First-principles data

DFT (r2SCAN) run on Mg3P2 [C2/m, no. 12] finished: CBM effective mass = 0.44 m0
TASK run on C5H8NO3PS [P21/c, no. 14], 1.5 GPa (remark: doubtful) finished: CBM effective mass = 8.25 m0
DFT-PBEsol run on Au2KCsCl8 [C2, no. 5], [010]–[001] shear strain: +4.5% (remark: doubtful) finished: CBM effective mass = 4.70 m0
r2SCAN+D3(BJ) run on NbLu2LiO6 [P21/c, no. 14] finished: CBM effective mass = 1.31 m0
DFT (r2SCAN) run on AuMgRbTe2 [Cmme, no. 67] (remark: doubtful) finished: CBM effective mass = 0.36 m0
DFT (r2SCAN) run on ScBi2S4Cl [C2/m, no. 12], 1.5 GPa finished: CBM effective mass = 0.28 m0
r2SCAN+rVV10 run on BS [Fmm2, no. 42] finished: CBM effective mass = 0.58 m0
DFT-PBEsol run on PbMoO4 [I41/a], at 16 GPa finished: CBM effective mass = 0.85 m0
rev-vdW-DF2 run on CaS2C2O6Cl6 [R-3, no. 148] finished: CBM effective mass = 1.58 m0
HSE12s+SOC run on CdPb4S2Se3 [R-3m, no. 166], at the lattice parameters of Pb4MgS2Se3 (remark: doubtful) finished: CBM effective mass = 0.11 m0
DFT (r2SCAN) run on KSeO4 [P-1, no. 2] finished: CBM effective mass = 1.62 m0
DFT-PBEsol run on RbCsH2Cl4 [I422, no. 97], 0.5 GPa finished: CBM effective mass = 0.42 m0
r2SCAN+SOC run on NdCN2F [Cmcm, no. 63] (remark: doubtful) finished: CBM effective mass = 4.16 m0
DFT-PBEsol run on AgBiSeTe [R-3m, no. 166] finished: CBM effective mass = 0.11 m0
vdW-DF-cx run on 2H-YCuO2 [P63/mmc], -3% biaxial strain in the (0001) plane finished: CBM effective mass = 0.67 m0
HSE06+D3 run on C2H9N4O4As [Cc, no. 9] (remark: doubtful) finished: CBM effective mass = 2.41 m0
DFT (LDA) run on ordered GeSe0.5Te0.5 [Pmn21, no. 31], +1.2% biaxial strain parallel to (010) (remark: doubtful) finished: CBM effective mass = 0.31 m0
DFT-PBEsol run on NbRb3O4 [I-42m, no. 121], biaxially strained by +4.5% in the (100) plane, cell otherwise fixed finished: CBM effective mass = 0.60 m0
TM run on FrKGaAgCl6 [F-43m] finished: CBM effective mass = 0.28 m0
PBEsol+D3 run on CS2 [Cmce, no. 64] (remark: doubtful) finished: CBM effective mass = 1.60 m0
r2SCAN+D4 run on ordered InSe0.5S0.5 [P-6m2, no. 187] finished: CBM effective mass = 0.16 m0
AM05 run on Pt2K4Te3Se [Cm, no. 8], +0.8% biaxial strain parallel to (100) (remark: doubtful) finished: CBM effective mass = 0.40 m0
GLLB-SC run on CBr4 [Fdd2] finished: CBM effective mass = 1.47 m0
DFT (r2SCAN) run on BaC2 [C2/m, no. 12], at the lattice parameters of CaC2 (remark: doubtful) finished: CBM effective mass = 0.39 m0
DFT (LDA) run on LiGeBiSe3 [P3m1, no. 156] finished: CBM effective mass = 0.23 m0
AM05 run on BiSc2LiO6 [R3, no. 146], biaxially strained by -2.25% in the (0001) plane, cell otherwise fixed (remark: doubtful) finished: CBM effective mass = 1.37 m0
hybrid DFT (HSE06) run on KBiHfTiO6 [F-43m] (remark: doubtful) finished: CBM effective mass = 0.29 m0
rev-vdW-DF2 run on Al2SSe2 [P-3m1, no. 164] finished: CBM effective mass = 0.31 m0
hybrid DFT (HSE06) run on Al4Ga3InN8 [P3m1, no. 156], 12 GPa finished: CBM effective mass = 0.43 m0
mBJ run on Mg3ZnSeS2Te [C2] finished: CBM effective mass = 0.31 m0
r2SCAN+SOC run on 2H-NiSrO3, biaxially strained by +2.4% in the (11-20) plane, cell otherwise fixed (remark: doubtful) finished: CBM effective mass = 1.47 m0
SG4 run on Zn4CaSr3O8 [Pm, no. 6] finished: CBM effective mass = 0.30 m0